Calculated properties

At the PET-MAD-S 1.6 (machine-learned potential) level, KRbAgRhF$_6$ [F$\bar{4}$3m] (remark: doubtful: the cell and its end members may not have kept one structure) shows an E$_{mix}$ (ref. Rb$_2$AgRhF$_6$ and K$_2$AgRhF$_6$, both Fm$\bar{3}$m) of 0.558 meV atom⁻¹.